Crystal & Case & Functional & Remark & Shortest interatomic distance between the molecule's oxygen and the sheet's carbon [Å] & Intramolecular N-O bond length [Å] & Maximum displacement of the membrane atoms [Å] & net spin moment [μ_B] \\
\hline
NO/porous graphene (one molecule, free-standing sheet, one C6 ring removed, 6 rim atoms with one H each) & chemisorbed & r²SCAN+rVV10 & bonds of the sheet break open; the molecule pulls one of the sheet's atoms from its place; one such state, which may not be the lowest & 1.47 & 1.407 & 1.39 & 1 \\